{"compound": "Co₃CuAl₄", "space_group": "P3m1", "method": "HSE06", "calculated band gap [eV]": 0.00}
{"compound": "InSe", "space_group": "C2/m", "system": "-1% axial strain in the [100] direction", "method": "LDA", "calculated band gap [eV]": 0.94, "measured": "unstrained InSe (phase not stated): band gap 1.19 eV (single crystal, 293 K)"}
{"compound": "Ba2Ag2ZrSe4S", "space_group": "Cm", "method": "evGW@r²SCAN", "calculated band gap [eV]": 1.23}
{"compound": "CsCrTe2", "space_group": "R3m", "system": "at 1.5 GPa", "method": "HSE06", "calculated band gap [eV]": 1.06}
{"compound": "CuAlS₂", "space_group": "Pmn2₁", "method": "HSE06", "calculated band gap [eV]": 1.30, "measured": "CuAlS2 (I-42d): band gap 3.45 eV"}
{"compound": "Ti₃Co₂Al₃", "space_group": "P6̄2m", "method": "PBEsol+SOC", "calculated band gap [eV]": 0.00}
{"compound": "Pb₂SnZnTe₄", "space_group": "Pm", "method": "HSE06", "calculated band gap [eV]": 1.31}
{"compound": "C₁₀H₆Se₂", "space_group": "P1̄", "system": "at a pressure of 0.5 GPa", "method": "HSE12", "calculated band gap [eV]": 3.26}
{"compound": "Y₂TiIrSi₂", "space_group": "P4̄m2", "system": "using the Y₂TiCoSi₂ cell parameters", "method": "PBEsol+DMFT", "calculated band gap [eV]": 0.00}
{"compound": "Ta₅CoSi₂", "space_group": "P4̄m2", "method": "PBEsol", "calculated band gap [eV]": 0.00}
{"compound": "Pt₃Ni₂CuAl₆", "space_group": "Cmmm", "system": "under biaxial strain of -1.5% in the (001) plane", "method": "AM05", "calculated band gap [eV]": 0.00}
{"compound": "Ge₃SiC₄", "space_group": "P6̄m2", "system": "+2% [112̄0] uniaxial strain, lateral dimensions fixed", "method": "r²SCAN+rVV10", "calculated band gap [eV]": 1.63}